Crystal & Space group & System & Theory & Remark & Result \\
\hline
zeta-niobia & - & point defect Ru_Nb & r²SCAN with HSE06 band edges & such peaks were too low in GaN & PL band maximum ħω_max for radiative capture of a CBM electron in charge state +1 1.91 eV \\
alpha-AlF3 & R-3c & N on F's site & r²SCAN with HSE06 band edges & such peaks were too low in GaN & emission maximum assuming radiative hole capture by a center of charge -1 5.21 eV \\
wurtzite BeO & P63mc & interstitial P & r²SCAN with HSE06 band edges & a lower state may be missing; such peaks were too low in GaN & PL band maximum ħω_max for radiative capture of a CBM electron in charge state +1 1.50 eV \\
Y3Al5O12 garnet & - & point defect Si_O & r²SCAN with HSE06 band edges & an unsure finite-size correction; such peaks were too low in GaN & emission maximum assuming radiative hole capture by a center of charge +2 2.01 eV \\
gallium(III) nitride & - & point defect Au_Ga & r²SCAN with HSE06 band edges & such peaks were too low in GaN & emission maximum assuming radiative hole capture by a center of charge -1 1.31 eV \\
GeSi3 & P-4m2 & Mn on Ge's site, an ordered alloy & r²SCAN with HSE06 band edges & such peaks were too low in GaN; this method missed its lab check on levels & emission maximum assuming radiative hole capture by a center of charge -1 0.59 eV \\
rutile germanium oxide & P4_2/mnm & point defect Cr_i & r²SCAN with HSE06 band edges & a lower state may be missing; an unsure finite-size correction; such peaks were too low in GaN & emission maximum assuming radiative hole capture by a center of charge +2 1.08 eV \\
CuAu-ordered GaAlAs2 & - & point defect Zr_Al, alloy with ordered site occupancies & r²SCAN with HSE06 band edges & such peaks were too low in GaN; this method missed its lab check on levels & emission maximum assuming radiative hole capture by a center of charge 0 1.13 eV \\
2H-molybdenum(IV) selenide & - & point defect Sn_Se & r²SCAN+rVV10 with HSE06 band edges & such peaks were too low in GaN & PL band maximum ħω_max for radiative capture of a CBM electron in charge state 0 0.66 eV \\
3C-SiC & F-43m & vanadium (V, which isn't a vacancy) on Si's site & r²SCAN with HSE06 band edges + a polaron self-interaction correction & such peaks were too low in GaN; this method missed its lab check on levels & emission maximum assuming radiative hole capture by a center of charge 0 1.13 eV \\
cubic yttrium(III) oxide & - & point defect Pd_i & r²SCAN with HSE06 band edges & a lower state may be missing; such peaks were too low in GaN & emission maximum assuming radiative hole capture by a center of charge 0 1.13 eV \\
tungstic oxide & P2_1/c & point defect Sb_W & r²SCAN with HSE06 band edges & such peaks were too low in GaN; this method missed its lab check on levels & PL band maximum ħω_max for radiative capture of a CBM electron in charge state 0 0.86 eV \\
HfZrO4 & P21 & Sb on Hf's site, an ordered alloy & r²SCAN with HSE06 band edges & such peaks were too low in GaN; this method missed its lab check on levels & emission maximum assuming radiative hole capture by a center of charge -1 1.95 eV \\
monoclinic zirconium oxide & - & point defect P_Zr & r²SCAN with HSE06 band edges & such peaks were too low in GaN; this method missed its lab check on levels & emission maximum assuming radiative hole capture by a center of charge -1 1.62 eV \\
BN & F-43m & interstitial Ta & r²SCAN with HSE06 band edges & a lower state may be missing; not converged with the cell's size; an unsure finite-size correction; a charge may not be stable; such peaks were too low in GaN & PL band maximum ħω_max for radiative capture of a CBM electron in charge state +2 2.25 eV \\
tetragonal perovskite lead titanium oxide & - & point defect Sb_Ti & r²SCAN with HSE06 band edges & such peaks were too low in GaN; this method missed its lab check on levels & emission maximum assuming radiative hole capture by a center of charge -1 1.13 eV \\
zinc(II) oxide & - & point defect Pb_Zn & r²SCAN with HSE06 band edges & such peaks were too low in GaN & emission maximum assuming radiative hole capture by a center of charge 0 0.86 eV \\
3R-molybdenum(IV) sulfide & - & point defect In_Mo & r²SCAN+rVV10 with HSE06 band edges & such peaks were too low in GaN; this method missed its lab check on levels & PL band maximum ħω_max for radiative capture of a CBM electron in charge state 0 0.90 eV \\
monoclinic gallia & - & point defect Cr_i & r²SCAN with HSE06 band edges & a lower state may be missing; an unsure finite-size correction; such peaks were too low in GaN & PL band maximum ħω_max for radiative capture of a CBM electron in charge state +4 2.05 eV \\
zinc-blende ZnSe & F-43m & Ge on Se's site & r²SCAN with HSE06 band edges & may be too deep; such peaks were too low in GaN & PL band maximum ħω_max for radiative capture of a CBM electron in charge state +1 1.09 eV \\
2H-WSe2 & P63/mmc & interstitial Au & r²SCAN+rVV10 with HSE06 band edges & a lower state may be missing; a charge may not be stable; such peaks were too low in GaN & emission maximum assuming radiative hole capture by a center of charge 0 0.92 eV \\
Si2ON2 & Cmc21 & Sn on Si's site & r²SCAN with HSE06 band edges & such peaks were too low in GaN & emission maximum assuming radiative hole capture by a center of charge -2 2.58 eV \\
hexagonal La2O3 & P-3m1 & Si on O's site, on the 2d site with 4 La + 3 O neighbours at a mean 2.60 Å & r²SCAN with HSE06 band edges & an unsure finite-size correction; such peaks were too low in GaN & PL band maximum ħω_max for radiative capture of a CBM electron in charge state +5 0.77 eV \\
aluminium nitride & - & point defect Li_Al & r²SCAN with HSE06 band edges + a polaron self-interaction correction & such peaks were too low in GaN & PL band maximum ħω_max for radiative capture of a CBM electron in charge state -1 2.66 eV \\